We ran SevenNet-l3i5 (machine-learned potential) on Ga1 Sb1 Si1 (space group P-3m1, #164) and found that its shear modulus (Hill average) is 20.17 GPa, its Young's modulus (Hill average) is 53.44 GPa, its elastic constant C11 is 82.18 GPa, its elastic constant C12 is 40.82 GPa, its elastic constant C13 is 33.20 GPa and its elastic constant C33 is 78.89 GPa.
We ran PET-OMat-S (machine-learned potential) on Ag1 Cu1 Se4 Si1 Zn1 (space group I-4, #82) and found that its shear modulus (Hill average) is 21.66 GPa, its Young's modulus (Hill average) is 57.62 GPa, its elastic constant C11 is 75.27 GPa, its elastic constant C12 is 44.02 GPa, its elastic constant C13 is 48.50 GPa and its elastic constant C33 is 76.07 GPa.